(010) orthorhombic Ni$_{5}$ZrO$_{4}$(BO$_{3}$)$_{2}$ surface (Pnma); r2SCAN+U; E$_{surf}$ 1.33 J/m²
(120) orthorhombic Cd$_{2}$TeS surface (Pna2$_{1}$); r2SCAN+rVV10; E$_{surf}$ 0.41 J/m²
(01$\bar{1}$5) rhombohedral Dy$_{4}$Cu$_{3}$Ga surface (R$\bar{3}$m); r2SCAN meta-GGA; E$_{surf}$ 1.25 J/m²
(111) tetragonal Rh$_{2}$HfSn surface (I4/mmm); r2SCAN meta-GGA; E$_{surf}$ 1.72 J/m²
(120) tetragonal Fe$_{4}$Ir surface (I4/m); r2SCAN meta-GGA; E$_{surf}$ 2.70 J/m²
(130) tetragonal HgCd$_{4}$Te$_{5}$ surface (I$\bar{4}$); r2SCAN+rVV10; E$_{surf}$ 0.43 J/m²
(100) tetragonal NaBa$_{4}$Ga$_{2}$B$_{8}$O$_{18}$Br$_{3}$ surface (P4$_{2}$nm); r2SCAN meta-GGA; E$_{surf}$ 0.77 J/m²
ZrMnFe (Amm2), (010) surface; r2SCAN meta-GGA; E$_{surf}$ 2.20 J/m²
NiZnGa (I4/mmm), (001) surface, no spin; r2SCAN+rVV10; E$_{surf}$ 1.22 J/m²
(201) monoclinic MgHf$_{3}$N$_{4}$ surface (C2/m); r2SCAN meta-GGA; E$_{surf}$ 1.71 J/m²
(121) orthorhombic CsSrCl$_{3}$ surface (Pnma); r2SCAN+rVV10; E$_{surf}$ 0.36 J/m²
(0001) rhombohedral LiSbO$_{3}$ surface (R$\bar{3}$); r2SCAN meta-GGA; E$_{surf}$ 0.22 J/m²